Task: estimate the HSE06 result for Ni2PdSn4 (C2/m).
Answer: atomic volume 18.9 Å³/atom

Q: What does r2SCAN give for tetragonal C1 Cu2 La1 Os2 (P4/mmm, No. 123)?
A: The atomic volume is 15.4 Å³/atom.

Task: estimate the r2SCAN result for ZrTiSi2O8 (I-4).
Answer: atomic volume 9.4 Å³/atom

Task: estimate the MACE-MPA-0 (machine-learned potential) result for orthorhombic Mg1 Ni6 Ti5 (Immm, No. 71).
Answer: atomic volume 13.9 Å³/atom

Q: What does HSE06 give for AgCu5 (P4/mmm)?
A: The atomic volume is 13.0 Å³/atom.

Q: What does SOGGA give for orthorhombic N4 P1 Sb1 U4 (Cmmm, No. 65)?
A: The atomic volume is 16.4 Å³/atom.

Q: What does PBEsol give for rhombohedral La2 Y3 (R-3m, No. 166)?
A: The atomic volume is 32.2 Å³/atom.

Q: What does r2SCAN give for rhombohedral Ag3 As2 Cs3 (R-3m, No. 166)?
A: The atomic volume is 33.4 Å³/atom.

Q: What does r2SCAN give for orthorhombic Ag1 S1 Sr1 Te2 Y1 (Cmcm, No. 63)?
A: The atomic volume is 28.1 Å³/atom.

Task: estimate the PBEsol result for orthorhombic Al1 In1 O8 W2 (Pmmm, No. 47).
Answer: atomic volume 11.2 Å³/atom

Task: estimate the r2SCAN result for orthorhombic Hf1 Ni1 Sc1 (Pnma, No. 62).
Answer: atomic volume 18.5 Å³/atom

Q: What does PET-MAD-S 1.6 (machine-learned potential) give for orthorhombic Hf2 Sb1 (Fmmm, No. 69)?
A: The atomic volume is 21.9 Å³/atom.